## an O vacancy with added S near the interface of amorphous Al2O3 on amorphous InGaZnO4, 1.2 Å into the amorphous Al2O3 from interface 1
HISS results
remark: one site in one model; the same calculation in HSE06 missed its lab check
+2/0 trap level above the valence band edge of amorphous InGaZnO4: 1.63 eV

## amorphous MoO3 with 4.1 OH per nm² (a model of molybdenum's native oxide), MoO2Cl2 adsorbed on a full inhibitor layer of butanethiol (bound by BuSH + OH* → C4H9S* + H2O; 4.1 per nm²), less one molecule per cell,, 1.46 nm² cell
r2SCAN+rVV10 results
remark: one patch of a glass that a learned potential made
shortest distance from the molecule's Mo to the surface's O: 2.29 Å
height of the precursor's Mo relative to the undisturbed layer's topmost non-H atom: -3.3 Å
net Bader charge on the adsorbed molecule: -0.04 e

## a free-standing (-111) film of 5 cation layers cut from monoclinic (P21/c) Hf0.5Zr0.5O2, Hf and Zr in alternate planes, with 2 × (O replaced by NH) on each face per 44 Å² cell
r2SCAN+rVV10 results
remark: not checked against measurements; sensitive to the arrangement of H
absolute vacuum-level difference between the two surfaces: 0.02 eV
IP − IP_bare (each from the bulk valence band edge and averaged over both faces): -1.12 eV

## interstitial B at the coincidence interface of RuAl(110) with Si-terminated 3C-SiC(111), one solute atom per 1.64 nm², matched at 13:20 surface cells, rotated by 16.1°, SiC strained by 0.8% and -1.3%
RPBE results
remark: not checked against measurements; an idealized interface, with no sites tried inside the SiC
energy of the solute at its most stable segregation site minus that at an interstitial site in bulk RuAl: -1.30 eV

## reaction Rh(EtCp)(cod)* + H* → Rh(cod)* + EtCpH* on Rh(111), EtCpH: 1-ethylcyclopentadiene, cod: 1,5-cyclooctadiene
harmonic transition-state theory on r2SCAN+rVV10//rev-vdW-DF2 results
remark: the same calculation in rev-vdW-DF2 missed its lab check on barriers; only an estimate, as no saddle converged; the slab's lower magnetic state isn't used; further bonds break past the saddle
log10(k_f/s⁻¹) at 200 °C, per site at unit coverages: 2.7
log10(k_f/s⁻¹) at 300 °C, per site at unit coverages: 4.4
log10(k_f/s⁻¹) at 400 °C, per site at unit coverages: 5.6
log10 k_b (s⁻¹ per site, unit coverages) at 300 °C: -8.6

## bcc W(110) / C54 TiSi2(001) junction, layers listed bottom to top, 11:4 surface-cell match, strain up to 1.7%, close-packed rows of each crystal rotated 12° from those of the previous one, a < b < c setting
LAK + Landauer transport results
remark: the same calculation in r2SCAN missed its lab check on sharp joins of pure metals; an idealized interface
ASR (area-specific resistance): 2.08 fΩ m²
average electron reflection coefficient, incident from the bottom W: 61.6 %
R̄ for electrons incident from the upper TiSi2: 49.6 %
ballistic Landauer conductance per unit area: 0.2678 ×10¹⁵ S/m²

## S segregant at the N-terminated Rh(111)/WC-type TaN(0001) coincidence interface, most stable site, solute coverage 1 atom per 1.00 nm², 16:13 coincidence cell, 13.9° rotation, TaN strained 1.5% and 1.5%
r2SCAN results
remark: an idealized interface, with no sites tried inside the TaN
d_min(S-Rh) at the S solute: 2.27 Å
d_min(S-N) at the S solute: 2.86 Å
net Bader charge of the S solute: -0.29 e
Voronoi volume of the S solute: 13.3 Å3

## the intermediate in the aqueous cleavage of the Ge-H bond of Ge(OH)3-H by water, 3 further explicit waters, in pure water, associative path; at this point: adduct
B3LYP-D4/C-PCM results
distance between the central Ge and the leaving H: 1.537 Å

## amorphous In-Zn-O with In:Zn = 1:1, O atom (bonded to 2 In and 2 Zn; 3.37 Å from the defect) at interstitial H (charge -1; as H on metal; nearest metals Zn at 1.7 Å, In at 1.8 Å, In at 3.1 Å, Zn at 3.1 Å and In at 3.3 Å)
r2SCAN results
remark: not checked against measurements; a learned potential made the glass; usually not the lowest form at this charge; includes a lasting rearrangement of the glass; without the cell's charged background, about 0.2 eV higher per unit of positive charge; with the core hole its sign may differ
O 1s binding energy shift in the initial-state approximation, relative to the O mean in the pristine film: -0.03 eV
initial-state O 1s core-level binding energy shift relative to the same atom in the defect-free structure: -0.10 eV

## bare (110) face of molybdenum, reaction Mo(NtBu)2(NMe2)2 → Mo(NtBu)(NMe2)2* + NtBu* (Mo(NtBu)2(NMe2)2 = bis(tert-butylimido)bis(dimethylamido)molybdenum) at a full inhibitor layer of butanal (bound by butanal → C4H7O* + ½ H2; 5.9 per nm²), less one molecule per cell,, 1.54 nm² supercell, gas pressure 10 Pa
transition-state theory on optB88-vdW//r2SCAN+rVV10 results
remark: not checked against measurements; a structure isn't fully relaxed; a surface atom is drawn up, over an unknown barrier; from a constrained structure, not a true saddle; its electronic state is in doubt; the final products' energy is unknown; with estimated vibrations
log10 of the net rate per site in s⁻¹ at 150 °C, ignoring competing reactions: -71.8
log10 of the net rate per site in s⁻¹ at 250 °C, ignoring competing reactions: -59.3
log10 of the net rate per site in s⁻¹ at 350 °C, ignoring competing reactions: -50.8

## amorphous 2:2:1 indium-gallium-zinc oxide, Ga atom (bonded to 4 O; 3.45 Å from the defect) at interstitial H (charge -1; as a hydroxyl; nearest metals Ga at 2.3 Å, Ga at 2.8 Å, In at 2.9 Å, Zn at 2.9 Å and In at 3.3 Å)
HSE06 on r2SCAN geometries results
remark: such values missed their lab check; a learned potential made the glass; metals trap two of the electrons, and in HSE06 such forms are almost never as stable as charge +1; includes a lasting rearrangement of the glass; the sign means little, as η is near 1
⁷¹Ga quadrupole coupling constant (C_Q): -18.0 MHz

## isolated neutral Cr–Ag atom pair, spin treatment: unrestricted, state: lowest found
scalar-relativistic Hartree-Fock results
remark: unlike r2SCAN's
net unpaired electron count at an internuclear distance of 0.25 Å: 3
net unpaired electron count at an internuclear distance of 0.6 Å: 3

## wurtzite AlN with Mg on 8.33% of the cation sites and Zr on 8.33% of the cation sites, (0001) film at -2% biaxial strain, one quasi-random Al40Mg4Zr4N48 cell
PBEsol results
remark: not checked against measurements
longitudinal wave velocity along the c axis at constant electric displacement: 9.96 km/s

## (Zn, V)-codoped AlN in the rocksalt structure (4.17% and 2.08% of cation sites, respectively), zero stress, one Al45Zn2VN48 special quasirandom structure (SQS)
LDA results
remark: not checked against measurements
a-axis lattice constant: 4.026 Å

## the gas-phase dissociative ionization e⁻ + TiF(OH) → TiF⁺ + OH + 2 e⁻
B2GP-PLYP-D3(BJ)//ωB97X-D3(BJ) results
remark: not checked against measurements
minimum energy thermochemically required for the reaction at 0 K: 12.20 eV

## CH2CHCH2* ⟶ CH2CCH2* + H* at the Si-terminated (011) facet of IrSi (lattice constants b < a < c)
harmonic transition-state theory on optB88-vdW//rev-vdW-DF2 results
remark: the same calculation in rev-vdW-DF2 missed its lab check on barriers
lg(k_fwd/s⁻¹) at 200 °C: -0.8
lg(k_fwd/s⁻¹) at 300 °C: 1.7
lg(k_fwd/s⁻¹) at 400 °C: 3.5
log10 k_b (s⁻¹ per site, unit coverages) at 300 °C: 7.3

## Si(100)-(2×1):H with one H bonded to each Si of every dimer, band of the skeletal bend at CH bonded to two C and Hf (mixed with the skeletal bend at Hf bonded to five C, two N and Si; bend of CH bonded to two C and Hf; 2 modes per cell) at the reacting site after the step Si-H* + HfCp(NMe2)3 → Si-Hf(C5H5)(NMe2)2* + HNMe2, 1.2 nm² surface cell
PBEsol results
remark: not checked against measurements; the product may have lower forms
infrared band strength per cell for out-of-plane polarisation: 0.0 km/mol

## β-Si3N4 in P63/m, no. 176, C interstitial, charge +1, spin 1/2, about C1 symmetry, nucleus: Si with 4 N at 1.71 to 1.89 Å, 2.74 Å from the atom with the most spin
DD-PBE0 on HSE06 geometries results
remark: the isotropic part lacks core polarization
²⁹Si Fermi contact term: -52.2 MHz
b(²⁹Si) (A∥ = a + 2b): -2.74 MHz

## the reaction HCOOH* → HCOO* + H* on Ru(0001) precovered with 9.8 CO per nm², 1.02 nm² cell
harmonic transition-state theory on rev-vdW-DF2 results
remark: this method missed its lab check on clean surfaces' barriers; any barrier to entering the layer is left out
decadic logarithm of the reactive sticking coefficient at 300 °C in the absence of blocking by the layer: -0.1

## the reaction RhF* → Rh* + F* on Si-terminated MnP-type RhSi(011) (axes b < a < c)
RPBE//rev-vdW-DF2 results
remark: this method puts whole depositions too far uphill; a bond is so stretched that an adsorbate may be little more than its pieces
reaction energy with each species adsorbed separately: -0.67 eV

## breaking of the silicon-silicon bond in Si(OH)F2-SiH3 (a molecular model of silicon) by the F⁻ ion in water, 3 added explicit waters, c(etchant) = 1 mol/L, along the associative path
r2SCAN-D4/SMD//B3LYP-D4 results
remark: this method missed its lab check
Gibbs free energy barrier at 25 °C (largest rise from the reactants or any preceding minimum): 67.6 kJ/mol
log₁₀(k_TST/s⁻¹) per bond (25 °C, [etchant] = 1 M): 0.9

## two paired substitutional Sc on Al sites at the 180° domain boundary on the (21-30) plane in wurtzite AlN, kinked IDB*, kink spacing 2½ cells, migrating by kink motion, charge state 0, defect at fractional coordinates (0.333, 0.667, 0) and (-0.667, 0.667, 0) of the nonpolar parent cell, one defect per 82 Å² of wall
PBEsol on r2SCAN+rVV10 geometries results
remark: not checked against measurements
E_b to the domain wall (positive if attractive): 0.099 eV
absolute energy difference between the two domains: 0.001 eV

## low-density a-InGaZnO4 (ρ = 4.75 g/cm³), O atom (bonded to 2 Ga and 1 Zn; 3.29 Å from the defect) at an O vacancy holding two H (charge +2; as one H on metal and a hydroxyl; the missing O was bonded to 1 Ga and 2 Zn; nearest metals Ga at 1.8 Å, Zn at 2.5 Å, Zn at 2.8 Å, In at 3.1 Å and Ga at 3.7 Å)
r2SCAN results
remark: such values missed their lab check; a learned potential made the glass
¹⁷O quadrupole coupling constant (C_Q): 4.12 MHz
asymmetry parameter η of the electric field gradient tensor: 0.69

## B19 WIr, monocrystalline with (111) top facet, current flow in the plane of that facet and normal to [1-10], zero surface specularity
r2SCAN + a Boltzmann size-effect model results
remark: not checked against measurements; its bulk resistivity comes from a calculation that missed its lab check
resistivity of a 5 nm wide square wire at 295 K: 28.7 μΩ·cm
resistivity of a 10 nm wide square wire at 295 K: 20.1 μΩ·cm
resistivity of a 20 nm wide square wire at 295 K: 15.7 μΩ·cm

## gas-phase dissociative ionization e⁻ + ZnMe(CH2tBu) → ZnMe + CH2tBu⁺ (rearranged) + 2 e⁻
B2GP-PLYP-D3(BJ)//ωB97X-D3(BJ) results
remark: not checked against measurements
minimum energy thermochemically required for the reaction at 0 K: 9.43 eV

## isolated W adatom at the A-type step (square microfacet) of Pt(111)
transition-state theory on RPBE with PBEsol's prefactor results
remark: the same calculation in r2SCAN+rVV10 missed its lab check on barriers; the adatom is metastable, as it's lower once it enters or rearranges the surface; the prefactor is assumed, and may be tenfold off; only a scale, as the barrier is under 3 kT
k_ex,down per path (T = 25 °C): 5.5e+11 s⁻¹
k_ex,down per path (T = 100 °C): 8.2e+11 s⁻¹
k_ex,down per path (T = 250 °C): 1.3e+12 s⁻¹
k_ex,down per path (T = 400 °C): 1.7e+12 s⁻¹

## substrate-free film of 7 cation layers cut parallel to (0001) from a wurtzite-type ZnO crystal (P63mc), clean surface
r2SCAN+rVV10 results
remark: not checked against measurements
cation Bader charge averaged over cation layer 7 (layer 1 at the positive polar face): 1.34 e

## hydroxylated (101) surface of α-cristobalite SiO2, 4.9 OH nm⁻², all single silanols, reaction O-HfCl(OH)2* + H2O → O-Hf(OH)3* + HCl (co-reactant's ligand exchange; following O-H* + HfCl4 → O-HfCl3* + HCl and then O-HfCl3* + H2O → O-HfCl2(OH)* + HCl and then O-HfCl2(OH)* + H2O → O-HfCl(OH)2* + HCl; the grafted Hf is bonded to one O and one OH of the surface), 1.63 nm² supercell
transition-state theory on r2SCAN+rVV10 results
remark: this method missed its lab check on barriers; the products lie above the transition state; the saddle may be that of another motion
log10 of the number of barrier crossings per second per free site from the gas at 1 Torr, 100 °C: 2.2
log10 of the number of barrier crossings per second per free site from the gas at 1 Torr, 200 °C: 2.3
log10 of the number of barrier crossings per second per free site from the gas at 1 Torr, 300 °C: 2.3
log10 of the number of barrier crossings per second per free site from the gas at 1 Torr, 400 °C: 2.4
log10 k (s⁻¹) for barrier crossing from the adsorbed state, 100 °C: 2.4
log10 k (s⁻¹) for barrier crossing from the adsorbed state, 200 °C: 4.5

## epsilon-ZrH2 in I4/mmm, r2SCAN structure
PBEsol + Boltzmann transport with a constant relaxation time results
remark: the same calculation in r2SCAN missed its lab check on Hall coefficients for a constant mean free path
initial slope dρ_H/dB of the ordinary Hall resistivity for B ∥ a at 295 K (negative if electron-like): -4.24 ×10⁻¹⁰ m³/C
low-field ordinary R_H (295 K, H ∥ c): -11.5 ×10⁻¹⁰ m³/C
orientationally averaged weak-field ordinary Hall coefficient at 295 K: -6.67 ×10⁻¹⁰ m³/C

## bare C54-TiSi2(001), reaction [C4H7O]* + Ru(tmm)(CO)3 → [C4H7O]Ru(tmm)(CO)2* + CO (Ru(tmm)(CO)3 = tricarbonyl(trimethylenemethane)ruthenium) at a full inhibitor layer of butanal (bound by butanal → C4H7O* + H*; 3.8 per nm²), less one molecule per cell,, 1.57 nm² cell
optB88-vdW//r2SCAN+rVV10 results
remark: not checked against measurements; a spectator ligand has slipped on or left its metal; the slab has a lower form
transition-state energy referenced to the reactants at infinite separation: 0.73 eV
activation energy from the adsorbed state: 1.61 eV
reaction energy with the products still adsorbed, referenced to the separated reactants: 0.70 eV

## a-HfO2 with an OH site density of 6.7 sites/nm², reaction [C4H10O3P]H* + Hf(NEtMe)4 → [C4H10O3P]Hf(NEtMe)3* + HNEtMe (Hf(NEtMe)4 = tetrakis(ethylmethylamido)hafnium) at a full inhibitor layer of butylphosphonic acid (bound by BuPO3H2 + OH* → PC4H10O3* + H2O; 3.3 per nm²), 1.19 nm² supercell, gas pressure 10 Pa
transition-state theory on ωB97M-V//r2SCAN+rVV10 results
remark: not checked against measurements; from a constrained structure, not a true saddle; one patch of a glass that a learned potential made; with estimated vibrations
Arrhenius activation energy at 250 °C, relative to the adsorbed state: 0.51 eV
log10 of the forward rate constant from the adsorbed state (s⁻¹) at 250 °C: 4.5
log10 of the reverse rate constant in s⁻¹ at 250 °C: -1.4
log10 of the reaction probability per surface collision at 250 °C: -8.3

## initially unpassivated, dimerized germanium (100) in the buckled p(2×2) structure, after adsorbing 12.5 chlorine atoms per nm², 1.28 nm² supercell
r2SCAN+rVV10 results
remark: a rebuilt layer, which a real surface needn't reach
number of broken back bonds per cell: 8